Simulation summary

crystal & system & theory & remark & result \\
\hline
non-crystalline In-Zn oxide of metal composition In:Zn = 1:3 & In atom (bonded to 5 O; 2.98 Å from the defect) at interstitial H (charge -1; as H on metal; nearest metals Zn at 1.6 Å, Zn at 1.7 Å, In at 3.0 Å, Zn at 3.0 Å and In at 3.1 Å) & r²SCAN & not checked against measurements; a learned potential made the glass; the structure isn't a minimum in HSE06; usually not the lowest form at this charge; without the cell's charged background, about 0.2 eV higher per unit of positive charge; with the core hole its sign may differ & In 1s BE shift (initial state only) vs. mean In BE of the defect-free film -0.36 eV; initial-state contribution to the In 1s binding energy shift, referenced to the same atom with no defect present -0.02 eV \\
gaseous GeMe3(OtBu) & name: (tert-butoxy)trimethylgermane & binary-encounter-Bethe (BEB) theory on G0W0 levels//ωB97X-D3(BJ) & not checked against measurements & Maxwellian-averaged ionization rate coefficient at an electron temperature of 2 eV 5.1e-16 m³/s; Maxwellian-averaged ionization rate coefficient at an electron temperature of 3 eV 4.6e-15 m³/s; Maxwellian-averaged ionization rate coefficient at an electron temperature of 5 eV 3.3e-14 m³/s; Maxwellian-averaged ionization rate coefficient at an electron temperature of 10 eV 1.8e-13 m³/s \\
2H-aluminum nitride & B–Ge complex (B$_\text{Al}$–Ge$_\text{Al}$), charge -1, atom: N with 1 B at 1.39 Å and 2 Al at 1.84 to 1.85 Å, 1.4 Å from the defect & HSE06 ΔSCF on r2SCAN geometries & such values missed their lab check & N 1s core-level shift relative to the perfect crystal -1.64 eV \\
2H-molybdenum ditelluride & Li replacing Mo & HSE06 & a charge may not be stable & lowest stable charge state -3 e \\